## AcTaO4 (I41/a)
r²SCAN results
E_form: -3.5 eV per atom

## Ti4SiC2 (Cmcm)
r²SCAN results
E_form: -0.9 eV per atom

## Ti3Se (Cmcm)
r²SCAN results
E_form: -0.7 eV per atom

## Na2Sb2(C2O4)F6 (C2/c)
r²SCAN results
E_form: -2.1 eV per atom